* α-quartz SiO2 (P3221), C on O's site next to N on O's site, charge +1: r²SCAN Bader charge of O (mean over 2 atoms 3.1 Å from the defect's centre) -1.61 e, Bader charge of O (one atom 3.3 Å from the defect's centre) -1.61 e, Bader charge of O (mean over 2 atoms 3.6 Å from the defect's centre) -1.60 e, Bader charge of O (one atom 3.9 Å from the defect's centre) -1.61 e, Bader charge of O (one atom 4.3 Å from the defect's centre) -1.61 e
* monoclinic HfO2 (P21/c), hafnium-site indium, charge -1, atom: O with 3 Hf at 2.11 to 2.19 Å and 1 In at 2.39 Å, 2.4 Å from the defect: r²SCAN Bader charge of O (ground state) -1.34 e, change in the Bader charge of O (from the perfect crystal) 0.01 e
* hydroxylated α-Al2O3(0001) (15.3 bridging OH/nm²), surface O atom (bonded to H and 2 Al, and to Al of the adsorbate; donating 2 H bonds to O; 0.1 Å above the adsorbate-free surface's top heavy atom) beside the adsorbed product of the step O-AlMe2* + H2O → O-AlMe(OH)* + CH4 (earlier: AlMe3 monomer binds at O-H and loses Me as CH4), coverage 0.73 × 10¹⁴ cm⁻²: r²SCAN on r²SCAN+rVV10 geometries (remark: the product may have lower forms) Bader charge of O (ground state) -1.56 e, Bader charge of O (with the core hole, counting its charge) -0.95 e